Calculated properties

SrCrMn2F8 (100) surface (#65), 10.5-Å-thick slab | MS0 (remark: not the ground state) | electron affinity 3.07 eV
monoclinic FrCdI$_{3}$(110) (C2/m), slab thickness = 17.4 Å | DFT (PBEsol) | electron affinity 3.11 eV
GaNbO4 (P2/c), (001) surface, 4.9 Å film | TM | electron affinity 4.18 eV
tetragonal CaAl$_{2}$Te$_{4}$(100) (I422), slab thickness = 12.0 Å | HSE06 hybrid DFT | electron affinity 3.65 eV
SiSn (P4322), (001) surface, 4.5 Å film, hydrogen-capped | MS-B86bl | electron affinity 2.89 eV
monoclinic Bi$_{3}$GaO$_{6}$(001) (P2$_{1}$/c), slab thickness = 4.1 Å | HISS+SOC (remark: doubtful: the cell's symmetry or starting geometry may have kept it from a lower structure) | electron affinity 3.07 eV
CsBeF3 (P212121), (001) surface, 6.5 Å film | DFT-LDA | electron affinity 1.02 eV
CaCuSb (P63/mmc), (11-20) surface, 6.6 Å film | HSE06 hybrid DFT (remark: doubtful: this k-mesh is coarse for a metal) | electron affinity 3.44 eV
tetragonal AuInTe$_{2}$(001) (I$\bar{4}$2m), slab thickness = 13.8 Å | r2SCAN+SOC | electron affinity 4.17 eV
SrIn2SnO6, (11-20) film, about 11 Å thick (on the ordered crystal's own axes) | r2SCAN meta-GGA | electron affinity 4.38 eV
monoclinic ordered Hf$_{0.5}$Ti$_{0.5}$S$_{2}$ (C2/m), atomically thin sheet, 4-layer-thick film | r2SCAN+D3(BJ) | electron affinity 5.77 eV
MgTiO3 (P-1), (100) surface, 10.0 Å film | WC | electron affinity 1.89 eV
trigonal ordered SnTe$_{0.25}$S$_{1.75}$ (P3m1), atomically thin sheet, 2-layer-thick film | SCAN+rVV10 (remark: doubtful) | electron affinity 5.73 eV
triclinic Lu$_{4}$Hf$_{3}$O$_{12}$(110) (P$\bar{1}$), slab thickness = 7.8 Å | SG4 | electron affinity 2.09 eV
Pb4Se3Te (Imm2), (100) surface, 6.2 Å film | r2SCAN meta-GGA | electron affinity 3.10 eV
Ag2ZnGeS4 (Pmn21), (110) surface, 10.2 Å film | DFT (PBEsol) | electron affinity 4.14 eV
orthorhombic ordered Rb$_{0.5}$K$_{0.5}$C(010) (Pnma), slab thickness = 5.7 Å | SCAN+rVV10 | electron affinity 0.50 eV
hexagonal PtS$_{2}$ (platinum disulfide) (P6$_{3}$mc), atomically thin sheet, 1L nanosheet | sX-LDA | electron affinity 4.84 eV
orthorhombic SrCaMgAsSb(100) (Cmc2$_{1}$), slab thickness = 6.7 Å | HLE16 | electron affinity 3.39 eV
orthorhombic CsNa$_{2}$F$_{3}$(010) (Immm), slab thickness = 9.1 Å | HSE12s | electron affinity 0.81 eV
Mn$_{2}$NiO$_{8}$, Tc replacing Mn in a sheet, 1 of 6 replaced | PBEsol+U | electron affinity 6.46 eV
MgTi3O6 (R-3), (11-20) surface, 7.7 Å film | DFT-LDA | electron affinity 4.19 eV
monoclinic K$_{3}$BP$_{2}$(110) (C2/c), slab thickness = 18.5 Å | HISS | electron affinity 1.17 eV
monoclinic In$_{3}$NAsSb(010) (Cm), slab thickness = 4.1 Å | HSE06 hybrid DFT | electron affinity 3.33 eV
RhTeCl (C2/m), sheet, 3 layers | HSEsol | electron affinity 4.30 eV
orthorhombic IrAsTe(010) (Pca2$_{1}$), slab thickness = 18.5 Å | HSE06 hybrid DFT | electron affinity 4.19 eV
stannite Cu$_{2}$CdSiTe$_{4}$(100) (I$\bar{4}$2m), slab thickness = 12.2 Å | HSE06 hybrid DFT | electron affinity 4.70 eV
monoclinic AsSe$_{2}$ (C2), atomically thin sheet, 2-layer-thick film | HSE06+D3 (remark: doubtful) | electron affinity 3.37 eV
monoclinic CuZrF$_{6}$ (copper(II) hexafluorozirconate) (C2/m), (001) surface, slab thickness = 12.4 Å | SCAN+rVV10 | electron affinity 6.91 eV
Ge$_{2}$PtS$_{2}$Te$_{2}$, atomically thin sheet | r2SCAN meta-GGA | electron affinity 4.95 eV
Sr5CaO6 (C2/m), (010) surface, 16.1 Å film | HSE06 hybrid DFT | electron affinity 0.98 eV
triclinic KGeTe$_{3}$(001) (P$\bar{1}$), slab thickness = 6.5 Å | DFT (PBEsol) | electron affinity 3.47 eV